DFT results

With SevenNet-0 (machine-learned potential), we obtain for HfWC (11-20) [#156] (7.7-Å-thick slab) a γ_surf of 2.44 J/m2.